With PBEsol, we obtain for perovskite-phase SrTiO3 with Ca occupying 6 of the Sr sites and Hf occupying 6 of the Ti sites in 8 formula units (one quasi-random cell, stress-free, space group P1) (remark: not checked against measurements) a lowest zone-center optical phonon frequency of the 40-atom cell without LO-TO splitting of 68 cm^-1 and a highest Γ-point optical phonon frequency (40-atom cell, without LO-TO splitting) of 809 cm^-1.

With PBEsol, we obtain for W-substituted SrZrO3 perovskite (1 W replacing Zr, 1 Sr vacancy, 8-f.u. cell) (lowest arrangement found, stress-free, space group P1) (remark: not checked against measurements) a lowest zone-center optical phonon frequency of the 39-atom cell without LO-TO splitting of 63 cm^-1 and a highest Γ-point optical phonon frequency (39-atom cell, without LO-TO splitting) of 834 cm^-1.